Simulation summary

Within an optimally tuned hybrid (PBE-based), K2NiF4-type Ba<sub>2</sub>ZrS<sub>4</sub> is found to have an optimally tuned short-range exact-exchange fraction of 29.4 % and a spread of the Wannier function used for tuning of 2.69 Å².

Within an optimally tuned hybrid (PBE-based), CuGe12Si16P3 [P1] is found to have an optimally tuned short-range exact-exchange fraction of 18.1 % and a spread of the Wannier function used for tuning of 3.39 Å².

Within an optimally tuned hybrid (PBE-based), Sr(SH)Br [P6<sub>3</sub>mc] is found to have an optimally tuned short-range exact-exchange fraction of 46.4 % and a spread of the Wannier function used for tuning of 1.96 Å².

Within an optimally tuned hybrid (PBE-based), BGGS [P1] is found to have an optimally tuned short-range exact-exchange fraction of 29.8 % and a spread of the Wannier function used for tuning of 2.37 Å².